BeSnP₂ (space group I-42d) by r²SCAN+rVV10 -> density 4.00 g/cm³, decomposition energy ΔEd (compound minus competing phases) 0 meV per atom, cohesion energy 3.91 eV/atom